Calculated properties

[Rh(C$_2$H$_4$NO$_2$)(H$_2$O)$_4$]²⁺ in aqueous solution, octahedral, singlet, ligand bound by 1 amine N and 1 carboxyl O; ligand, in any protonation state: glycinate by B3LYP-D4/C-PCM with no outer waters => Rh–O coordination distance for the bound carboxyl group 1.985 Å, d(Rh–N_amine) 2.021 Å, shortest rhodium–water bond length 2.049 Å, longest Rh–O(H2O) bond 2.104 Å